Q: What does PET-OMat-S (machine-learned potential) give for tetragonal SrMg₆Al₂ (No. 123)?
A: The volume is 24.5 Å³ per atom.

Q: What does r²SCAN give for tetragonal SmBi₂O₄Cl (No. 123) (remark: doubtful: the cell isn't fully relaxed)?
A: The largest spin moment on one atom is 4.958 μB.

Task: estimate the GGA-PBEsol result for trigonal ZrTi₂Ni₃Si₃ (No. 156) (with the lattice vectors of ZrTi₂Pt₃Si₃).
Answer: lowest optical phonon at the zone centre (negative if imaginary) 98.09 cm⁻¹

Q: What does r²SCAN give for Cd5HgSe4Te2 (P3m1) (+4.5% uniaxial strain along [11-20])?
A: The volume is 31.3 Å³ per atom.

Task: estimate the GGA-PBEsol result for orthorhombic AlBNP (No. 25) (-2% (010) biaxial strain) (remark: doubtful).
Answer: energy relative to the unstrained cell 4.511 meV/atom

Q: What does r²SCAN give for orthorhombic CoPS (No. 31)?
A: The density is 5.019 g/cm³, the mean distance to the nearest neighbour is 2.190 Å, the lattice constant a is 3.373 Å, the lattice constant b is 4.440 Å, the lattice constant c is 5.390 Å and the mean distance from the P site to its 4 nearest neighbours is 2.213 Å.
In the lab, CoPS (pyrite-type derivative, tetragonal) shows a density of 5.08 g/cm³ (298 K, X-ray density).

Task: estimate the TM result for monoclinic ordered Ga₀.₇₅Al₀.₂₅As₀.₂₅P₀.₇₅ (No. 6) (remark: doubtful: it includes the strain energy of another functional's geometry).
Answer: energy of formation -0.38 eV per atom

Q: What does vdW-DF-C09 give for rhombohedral SrAg (No. 166)?
A: The density of states within about 0.2 eV of the Fermi level is 0.520 states/eV per atom and the mean Fermi velocity is 5.965 10⁵ m/s.

Q: What does WC give for tetragonal MgCuP (No. 129) (remark: doubtful: the gap is so narrow that the bands may be crossed or inverted)?
A: The calculated band gap is 0.12 eV.

Task: estimate the r²SCAN result for monoclinic Sr₂Sb₂O₂S₃ (No. 12) (-1.2% (001) biaxial strain).
Answer: longest distance from S to its first shell of neighbours 3.352 Å and strain normal to the (001) plane 0.698 %

Task: estimate the vdW-DF2 result for hexagonal La₂GaSi₂Ge (No. 187) (remark: doubtful: it includes the strain energy of another functional's geometry).
Answer: energy of formation -0.40 eV per atom

Q: What does HSE give for monoclinic Ca₃Sn₂PbS₆ (No. 12)?
A: The calculated band gap is 0.24 eV.

Q: What does r²SCAN give for Rb3Al2GaBi3H3 (R3)?
A: The hole mass (harmonic mean over directions) is 0.095 m_e, the highest zone-centre vibration of the computed cell is 1614 cm⁻¹ and the energy of mixing from RbGaBiH and RbAlBiH in the P3m1 structure is 1.933 meV/atom.

Task: estimate the HSE result for trigonal In₂AuSn₂ (No. 156).
Answer: density of states within about 0.2 eV of the Fermi level 0.401 states/eV per atom

Task: estimate the r²SCAN result for tetragonal ZrNi₂Si₂ (No. 139) (-2.25% (110) biaxial strain).
Answer: calculated band gap 0.00 eV

Q: What does GGA-PBEsol give for tetragonal Sc₂Ag₃ (No. 139)?
A: The volume is 18.6 Å³ per atom.